First-principles data

rhombohedral Y2MoAl3 [#166] was studied in PBEsol, where its C33 equals 192.9 GPa, its C44 equals 68.34 GPa, its orientationally averaged unscreened plasma frequency equals 3.193 eV, its bare in-plane plasma frequency ωp,ab equals 3.122 eV, its Drude plasma energy ħω_p along the c axis equals 3.332 eV and its orientation-averaged ρλ product equals 17.31 10⁻¹⁶ Ω m².
rhombohedral Zn2TiPbO6 [#146] was studied in PBE0+SOC, where its C33 equals 258.4 GPa, its C44 equals 61.46 GPa, its ν_VRH equals 0.331, its longitudinal wave velocity of the polycrystalline aggregate equals 6.194 km/s, its isotropic aggregate VS equals 3.117 km/s and its Debye temperature from elastic wave velocities equals 465.9 K.
Within PBEsol, tetragonal TaV2C3 [#129] is found to have a C33 of 670.8 GPa, a C44 of 182.1 GPa, a ν_VRH of 0.226, a longitudinal wave velocity of the polycrystalline aggregate of 8.158 km/s, an isotropic aggregate VS of 4.852 km/s and a Debye temperature from elastic wave velocities of 752.3 K.
Within PBEsol, HfPd2P2 [P-3m1] is found to have a C33 of 217.8 GPa, a C44 of 71.76 GPa, an orientationally averaged unscreened plasma frequency of 5.882 eV, a bare in-plane plasma frequency ωp,ab of 5.751 eV, a Drude plasma energy ħω_p along the c axis of 6.136 eV and an orientation-averaged ρλ product of 8.768 10⁻¹⁶ Ω m².